At the HSE06@PBE level, a sheet of In4Se3S (remark: doubtful) shows an ionisation energy of 6.50 eV.
At the GGA-PBEsol level, orthorhombic ordered Na0.5Li0.5AlSe2 (C222_1, orthorhombic) shows a calculated energy gap of 2.52 eV.
According to MACE-MPA-0 (machine-learned potential), trigonal GaBNP (P3m1, trigonal) has an E_form of -0.31 eV atom⁻¹.
At the RPBE level, BaAl4 (I4/mmm) (remark: without LO-TO splitting) shows a top zone-centre optical mode of 322 cm^-1.